SiO2(101) (α-cristobalite, single SiOH: 4.9 nm⁻²), C atom (in C6H15HfN2; bonded to H, N, C and Hf) of the adsorbed product of the step O-Hf(NEtMe)3* → O-Hf(NEtMe)(NMeCHMe)* + HNEtMe (earlier: Hf(NEtMe)4 binds at O-H and loses NEtMe as HNEtMe), coverage 0.61 per nm² by PBEsol ΔSCF on r2SCAN+rVV10 geometries (remark: its lab check passed, but had no case like this; the product may have lower forms) → C 1s binding energy (referenced to the vacuum level of the adsorbate-free surface, calibrated to one measured line) 289.01 eV
adsorbate-free Mo(110), C atom (in C4F4; bonded to F and 2 C, and to Mo of the surface) of reacted hexafluorobutadiene (split into C4F4 (on Mo) and 2 × F (on Mo)), coverage 0.89 per nm² by PBEsol ΔSCF on r2SCAN+rVV10 geometries (remark: its lab check passed, but had no case like this; other products may be lower) → binding energy of the C 1s photoemission line (zero at the Fermi level, calibrated using one measured line) 286.29 eV
hydroxyl-covered (0001) face of alpha-Al2O3 bearing 15.3 bridged OH groups per square nanometre, C atom (bonded to H, O and 2 C; one of 4 alike) of intact adsorbed Hf(OiPr)4, coverage 0.73 per nm² by HSE06 ΔSCF on r2SCAN+rVV10 geometries (remark: its lab check passed, but had no case like this) → C 1s binding energy (referenced to the vacuum level of the adsorbate-free surface, calibrated to one measured line) 290.90 eV
bare TiN(100), C atom (bonded to 2 H, O and C) of intact adsorbed BuOH, coverage 0.86 per nm² by r2SCAN ΔSCF on r2SCAN+rVV10 geometries (remark: its lab check passed, but had no case like this; the hole is probably overscreened in this small cell) → binding energy of the C 1s photoemission line (zero at the Fermi level, calibrated using one measured line) 287.99 eV
Ru(0001)-p(2×2)-O (θ = 1/4, hcp sites), C atom (bonded to 3 H and C) of intact adsorbed Si(nPr)Cl3, coverage 0.99 per nm² by r2SCAN ΔSCF on r2SCAN+rVV10 geometries (remark: its lab check passed, but had no case like this; at best metastable, as a reacted form is lower) → binding energy of the C 1s photoemission line (zero at the Fermi level, calibrated using one measured line) 284.24 eV
Si(100)-(2×1) with the dangling bond of every dimer atom saturated by one F, C atom (bonded to 3 H and Si; one of 3 alike) of intact adsorbed SiMe3(NMe2), coverage 0.85 per nm² by PBEsol ΔSCF on r2SCAN+rVV10 geometries (remark: its lab check passed, but had no case like this) → C 1s binding energy (referenced to the vacuum level of the adsorbate-free surface, calibrated to one measured line) 290.34 eV
clean m-HfO2(-111), C atom (bonded to 3 H and Ga, and to Hf of the surface) of intact adsorbed GaMe3, coverage 0.76 per nm² by HSE06 ΔSCF on r2SCAN+rVV10 geometries (remark: its lab check passed, but had no case like this) → C 1s binding energy (referenced to the vacuum level of the adsorbate-free surface, calibrated to one measured line) 288.67 eV
adsorbate-free W(110), C atom (in C3H7Si; bonded to 3 H and C) of reacted Si(nPr)Cl3 (split into C3H7Si (on W) and 3 × Cl (on W)), coverage 0.88 per nm² by PBEsol ΔSCF on r2SCAN+rVV10 geometries (remark: its lab check passed, but had no case like this; other products may be lower; a charge-transfer final state, so the main line may lie higher) → binding energy of the C 1s photoemission line (zero at the Fermi level, calibrated using one measured line) 284.50 eV